First-principles data

According to Boltzmann equation in r2SCAN+rVV10, with Ga's mass set to 27, CdGaSbS (R3m, rhombohedral) (temperature: 300, mass of: Ga, mass: 27.0) has an average lattice thermal conductivity at 300 K (BTE, r2SCAN) with the atomic mass of one element changed of 11.56 W/mK, a phonon thermal conductivity κph in the highest-κ direction at 300 K, from the Boltzmann equation with r2SCAN and a modified mass for one element of 12.31 W/mK, a r2SCAN BTE phonon thermal conductivity κph in the direction of poorest heat conduction at 300 K, with one element assigned a different mass of 10.07 W/mK, a ratio of maximum to minimum directional lattice thermal conductivity at 300 K from the Boltzmann transport equation with r2SCAN and an altered atomic mass for one element of 1.22, an isotopically pure average lattice thermal conductivity at 300 K (r2SCAN, BTE, one element's mass changed) of 11.86 W/mK and a r²SCAN BTE mode-averaged phonon linewidth normalized by frequency at 300 K with mass substitution on one element of 1.07 %.

According to Boltzmann equation in r2SCAN+rVV10, with Ir's mass set to 102.9, ullmannite-type IrSbSe (P2₁3, cubic) (temperature: 300, mass of: Ir, mass: 102.9) has an average lattice thermal conductivity at 300 K (BTE, r2SCAN) with the atomic mass of one element changed of 20.78 W/mK, a phonon thermal conductivity κph in the highest-κ direction at 300 K, from the Boltzmann equation with r2SCAN and a modified mass for one element of 20.78 W/mK, a r2SCAN BTE phonon thermal conductivity κph in the direction of poorest heat conduction at 300 K, with one element assigned a different mass of 20.78 W/mK, a ratio of maximum to minimum directional lattice thermal conductivity at 300 K from the Boltzmann transport equation with r2SCAN and an altered atomic mass for one element of 1.00, an isotopically pure average lattice thermal conductivity at 300 K (r2SCAN, BTE, one element's mass changed) of 22.11 W/mK and a r²SCAN BTE mode-averaged phonon linewidth normalized by frequency at 300 K with mass substitution on one element of 0.19 %.

At the Boltzmann equation in r2SCAN, with Ge's mass set to 47.9 level, TiSn₈GeO₂₀ (Cmm2, orthorhombic) (temperature: 300, mass of: Ge, mass: 47.9) shows an average lattice thermal conductivity at 300 K (BTE, r2SCAN) with the atomic mass of one element changed of 17.48 W/mK, a phonon thermal conductivity κph in the highest-κ direction at 300 K, from the Boltzmann equation with r2SCAN and a modified mass for one element of 19.63 W/mK, a r2SCAN BTE phonon thermal conductivity κph in the direction of poorest heat conduction at 300 K, with one element assigned a different mass of 15.78 W/mK, a ratio of maximum to minimum directional lattice thermal conductivity at 300 K from the Boltzmann transport equation with r2SCAN and an altered atomic mass for one element of 1.24, an isotopically pure average lattice thermal conductivity at 300 K (r2SCAN, BTE, one element's mass changed) of 17.97 W/mK and a r²SCAN BTE mode-averaged phonon linewidth normalized by frequency at 300 K with mass substitution on one element of 1.22 %.

At the Boltzmann equation in r2SCAN, with Ga's mass set to 27 level, GaAl₂N₃ (Cm, monoclinic) (temperature: 300, mass of: Ga, mass: 27.0) shows an average lattice thermal conductivity at 300 K (BTE, r2SCAN) with the atomic mass of one element changed of 247.73 W/mK, a phonon thermal conductivity κph in the highest-κ direction at 300 K, from the Boltzmann equation with r2SCAN and a modified mass for one element of 265.82 W/mK, a r2SCAN BTE phonon thermal conductivity κph in the direction of poorest heat conduction at 300 K, with one element assigned a different mass of 229.16 W/mK, a ratio of maximum to minimum directional lattice thermal conductivity at 300 K from the Boltzmann transport equation with r2SCAN and an altered atomic mass for one element of 1.16, an isotopically pure average lattice thermal conductivity at 300 K (r2SCAN, BTE, one element's mass changed) of 252.47 W/mK and a r²SCAN BTE mode-averaged phonon linewidth normalized by frequency at 300 K with mass substitution on one element of 0.20 %.